Simulation summary

Sc2SnTe (I41/amd) by r²SCAN+rVV10 → states at the Fermi level 0.18 per eV per atom
Ac1 Cs3 F7 (Cm) by r2SCAN → formation energy -3.18 eV per atom